Calculated properties

| Compound | Symmetry | Method | Result |
|---|---|---|---|
| O5Ti3 | P2/c | r2SCAN+U | electron band mass 5.20 m₀ |
| GaGePt2 | P2_1/m | r2SCAN | ρλ figure of merit along the worst transport axis 50.2 ×10⁻¹⁶ Ω m² |